Calculated properties

Task: estimate the r²SCAN+U result for YBi₂NiO₆ (space group R3, #146) (remark: without LO-TO splitting).
Answer: maximum zone-center phonon frequency (no LO-TO splitting) 562 cm-1

Task: estimate the r²SCAN and HSE06 result for AlCr₅Se₈ (space group F-43m, #216) (remark: signs depend on the cell's orientation).
Answer: d14 -2.0 pC/N

Q: What does r²SCAN give for ZnSO₄ (space group Cmcm, #63)?
A: The electronic contribution to the dielectric constant is 2.90, the ionic dielectric constant is 6.99, the optical refractive index is 1.70, the double refraction is 0.028, the reflectance in the transparent region below the gap is 0.068 and the optical polarizability is 6.17 Å³ per formula unit.
As measured, ZnSO4 (zincosite) has a refractive index of 1.669 (at 589 nm, single value).

Q: What does r²SCAN give for Bi₄Ti₃O₁₂ (space group Pc, #7) (remark: signs depend on the cell's orientation)?
A: The ionic contribution to the Pockels coefficient r33 is -13.2 pm/V, the ionic contribution to the Pockels coefficient r23 is -8.34 pm/V, the ionic contribution to the Pockels coefficient r13 is -4.45 pm/V, the ionic contribution to the Pockels coefficient r42 is -3.55 pm/V, the ionic contribution to the Pockels coefficient r51 is 3.36 pm/V and the ionic contribution to the Pockels coefficient r62 is 2.03 pm/V.

Task: estimate the HSE06+SOC result for electron transport in Cs₃Mg₂Cl₇ (space group I4/mmm, #139).
Answer: absolute Seebeck coefficient S(T = 900 K) at doping level N = 1e+18 cm⁻³ -532 uV/K, absolute Seebeck coefficient S(T = 900 K) at doping level N = 1e+19 cm⁻³ -336 uV/K and absolute Seebeck coefficient S(T = 900 K) at doping level N = 1e+20 cm⁻³ -151 uV/K

Task: estimate the r²SCAN+rVV10 result for Ge₂SbSe₃ (space group P2₁/m, #11) (at 300 kelvin).
Answer: cubic force at classical thermal amplitudes (% of harmonic) 20, % of heat-carrying phonon scattering from 4ph processes 13 and wave-like tunneling share of κ_L in percent 6

Q: What does r²SCAN+rVV10 and r²SCAN give for ordered Mg₀.₂Cd₀.₈S (space group I-4, #82)?
A: The C11 is 80.5 GPa, the C12 is 50.6 GPa, the C13 is 56.7 GPa, the C33 is 74.6 GPa, the C44 is 25.6 GPa and the C66 is 19.6 GPa.

Q: What does r²SCAN+rVV10 give for Ba₅OSe₄ (space group I4, #79)?
A: The P_sp is 9.8 μC cm⁻², the upper-bound estimate of the polarization reversal barrier E_b is 16.9 meV/atom, the polar double-well depth (upper bound) is 16.9 meV/atom, the upper limit of the intrinsic coercive field is 12.8 MV/cm and the E_nonpolar − E_polar is 16.9 meV/atom.